DFT results

According to detailed balance with unit sticking on RPBE//rev-vdW-DF2, Al(N(CH3)2)F2(ads) on Ni2Al3(10-11) with outermost Al layer (remark: the same calculation in rev-vdW-DF2 missed its lab check on binding energies) has a log10 of the desorption rate constant in s⁻¹ at 200 °C of -1.6, a log10 of the desorption rate constant in s⁻¹ at 300 °C of 1.9 and a log10 of the desorption rate constant in s⁻¹ at 400 °C of 4.3.

According to detailed balance with unit sticking on rev-vdW-DF2, ZrCl3 adsorbate on D0₂₃-type ZrAl3(110), Al termination (remark: this method missed its lab check on binding energies) has a log10 of the desorption rate constant in s⁻¹ at 200 °C of -12.9, a log10 of the desorption rate constant in s⁻¹ at 300 °C of -7.6 and a log10 of the desorption rate constant in s⁻¹ at 400 °C of -3.9.